compound; symmetry; functional; remark; energy of formation [eV per atom]; experiment
Pb₃ZnSe₄; P4̄3m, No. 215; GGA-PBEsol; -; -0.31; -
Ca₂ZrSnPN₃; Pm, No. 6; HSE06 hybrid DFT; doubtful: it includes the strain energy of another functional's geometry; -0.80; -
Pt₂HgSn₄; R3̄m, No. 166; OFR2; -; -0.36; -
FrKAlAgCl6; F-43m; r2SCAN meta-GGA; -; -1.75; -
BAl₂P₂As; P3m1, No. 156; SevenNet-0 (machine-learned potential); -; -0.31; -
Mg₃RuAu₂; P4/mmm, No. 123; HSE06 hybrid DFT; doubtful: it includes the strain energy of another functional's geometry; -0.37; -
PdCuPSeS; Cmc2₁, No. 36; r2SCAN meta-GGA; -; -0.37; -
TiCuB; P3̄m1, No. 164; r2SCAN meta-GGA; -; -0.46; -
KReF₆; R3̄m, No. 166; GGA-PBEsol; -; -2.38; -
Cd₂Hg₂S₃Se; Pm, No. 6; HSE06 hybrid DFT; -; -0.49; -
Rb₄Te₃Se; Pm, No. 6; DFT-LDA; doubtful: it includes the strain energy of another functional's geometry; -0.85; -
BaRhSi; P2₁3, No. 198; GGA-PBEsol; -; -0.68; -
ScBi₂Se₄; R3̄m, No. 166; r²SCAN+rVV10; -; -0.82; -
Nb₄ReMo; Cmmm, No. 65; DFT-LDA; doubtful: it includes the strain energy of another functional's geometry; -0.17; -
ZrTeSe; P3̄m1, No. 164; HSE06+D3(BJ); -; -1.29; -
SrYMg₄Ir₂; Amm2, No. 38; GGA-PBEsol; -; -0.32; -
HfZrGeSe₆; P3m1, No. 156; GGA-PBEsol; -; -0.70; -
CrAsSiO; Pmma, No. 51; SOGGA11; -; -0.42; -
Mn₃PtN; P4̄m2, No. 115; DFT-LDA; -; -0.44; -
Mg₃ZnHg₂S₄Se₂; P1, No. 1; HSE06 hybrid DFT; doubtful: it includes the strain energy of another functional's geometry; -0.99; -
Ni₅PtSi₃; Amm2, No. 38; MACE-MPA-0 (machine-learned potential); -; -0.53; -
PdPbS₂Te; C2/m, No. 12; r2SCAN meta-GGA; doubtful: it includes the strain energy of another functional's geometry; -0.34; -
CuSnBi; R3̄m, No. 166; r²SCAN+D3(BJ); -; 0.13; -
BaN6; P21/m; optB88-vdW; doubtful: it includes the strain energy of another functional's geometry; -0.28; formation enthalpy -22.3 kJ/mol (monoclinic, 298 K)